Computed values

We ran r²SCAN on Y4GeAs2Se (space group P2/m) and found that its unscreened plasma energy of free electrons is 1.98 eV, its least unscreened plasma energy over polarisations is 1.77 eV, its lowest plasmon is 16.23 eV, its sunlight absorbed by an opaque piece is 63 %, its daylight through a 10 nm film is 42 % and its width of hyperbolic range is 0.00 eV.
We ran r2SCAN shifted to the HSE06 gap on AcMgON (space group Pca21) and found that its refractive index at 589 nm (along a) is 2.45, its refractive index at 589 nm (along b) is 2.32 and its refractive index at 589 nm (along c) is 2.42.